DFT results

When the reaction Mg-O + HCl → Mg-Cl + H-O of one molecule with one Mg-O bond in a-MgSiO3 (at one 1.88 Å bond picked for a low product, with the attacked Mg bonded to 4 O, and the leaving O to 1 Si and 2 Mg at angles of 118° and 119° to the bond, in the product) is calculated with r2SCAN+rVV10 (remark: a learned potential made the glass; other bonds change too; the molecule splits at another bond first; the attacked bond doesn't fully break), the Bader charge on the attacked Mg atom is 1.71 e, the net Bader charge on the departing O is -1.52 e, the Bader charge of the chlorine from the molecule is -0.83 e and the Bader effective charge of the H atom that undergoes transfer is 0.67 e.